[r²SCAN+U] monoclinic Cu2Fe2Ge4O13 [P2_1/m, No. 11], (010) slab, terminated by a half-occupied layer of Cu over Fe, 4 O, Ge4O5, 4 O, Fe, 2 Cu and Fe, from the bulk band edges: electron affinity = 5.42 eV
[r²SCAN+U+rVV10] monoclinic FeVCl6 [C2/c, No. 15]: atomic volume = 23.1 Å³/atom
[r2SCAN meta-GGA] zincblende SiGe [F-43m, No. 216], germanium vacancy neighboring a phosphorus-on-silicon substitution, ordered mixed crystal (remark: P_Si–v_Ge(-1) can rearrange into a lower defect; P_Si–v_Ge(-2) can rearrange into a lower defect): E(-1/-2) - E_VBM = 0.81 eV
[r2SCAN meta-GGA] Y2O3 [Ia-3], Be migration by the vacancy mechanism, bixbyite, on Y's site, paired with a vacancy of Y, charge -4 (remark: The guest and the vacancy have formal charges of one sign, so they may repel, and be kept together only by the definition): barrier to long-range migration in three dimensions = 2.44 eV